DFT results

InGaZnO4 (amorphous, quench rate = 3 K/ps), Zn atom (bonded to 4 O; 2.33 Å from the defect) at an O vacancy holding one H (charge +1; as H on metal; the missing O was bonded to 1 Ga and 2 Zn; nearest metals Ga at 1.5 Å, Zn at 2.0 Å, Zn at 2.6 Å, Ga at 2.9 Å and Ga at 2.9 Å) by r2SCAN (remark: not checked against measurements; a learned potential made the glass; includes a lasting rearrangement of the glass; without the cell's charged background, about 0.2 eV higher per unit of positive charge; with the core hole its sign may differ) => initial-state zinc 1s core-electron binding energy minus its mean value in the film without defects 0.48 eV, initial-state contribution to the Zn 1s binding energy shift, referenced to the same atom with no defect present 0.43 eV
amorphous In-Zn oxide (In:Zn = 1:3), Zn atom (bonded to 4 O; 2.59 Å from the defect) at interstitial H (charge -1; as H on metal; nearest metals Zn at 1.7 Å, In at 1.9 Å, Zn at 2.6 Å, Zn at 2.8 Å and Zn at 3.2 Å) by r2SCAN (remark: not checked against measurements; a learned potential made the glass; usually not the lowest form at this charge; without the cell's charged background, about 0.2 eV higher per unit of positive charge; with the core hole its sign may differ) => initial-state zinc 1s core-electron binding energy minus its mean value in the film without defects -0.10 eV, initial-state contribution to the Zn 1s binding energy shift, referenced to the same atom with no defect present -0.02 eV
amorphous In-Ga-Zn-O (In:Ga:Zn = 1:1:4), Zn atom (bonded to 4 O; 2.51 Å from the defect) at interstitial H (charge +1; as a hydroxyl; nearest metals Ga at 2.5 Å, Zn at 2.5 Å, Zn at 2.6 Å, Zn at 2.7 Å and In at 2.8 Å) by r2SCAN (remark: not checked against measurements; a learned potential made the glass; without the cell's charged background, about 0.2 eV higher per unit of positive charge; with the core hole its sign may differ) => initial-state zinc 1s core-electron binding energy minus its mean value in the film without defects 0.14 eV, initial-state contribution to the Zn 1s binding energy shift, referenced to the same atom with no defect present 0.12 eV
amorphous In-Ga-Zn-O (In:Ga:Zn = 1:1:2), Zn atom (bonded to 4 O; 2.56 Å from the defect) at an O vacancy holding two H (charge +2; as one H on metal and a hydroxyl; the missing O was bonded to 1 In, 1 Ga and 2 Zn; nearest metals In at 2.0 Å, Zn at 2.2 Å, Zn at 2.4 Å, Ga at 2.6 Å and Zn at 3.5 Å) by r2SCAN (remark: not checked against measurements; a learned potential made the glass; includes a lasting rearrangement of the glass; without the cell's charged background, about 0.2 eV higher per unit of positive charge; with the core hole its sign may differ) => initial-state zinc 1s core-electron binding energy minus its mean value in the film without defects 0.38 eV, initial-state contribution to the Zn 1s binding energy shift, referenced to the same atom with no defect present 0.37 eV
amorphous In-Zn-O with In:Zn = 1:5, Zn atom (bonded to 4 O; 3.57 Å from the defect) at an O vacancy (charge 0; the missing O was bonded to 1 In and 3 Zn; nearest metals Zn at 1.6 Å, Zn at 1.7 Å, In at 2.2 Å, Zn at 2.6 Å and Zn at 3.1 Å) by r2SCAN (remark: not checked against measurements; a learned potential made the glass; with the core hole its sign may differ) => initial-state zinc 1s core-electron binding energy minus its mean value in the film without defects 0.22 eV, initial-state contribution to the Zn 1s binding energy shift, referenced to the same atom with no defect present -0.07 eV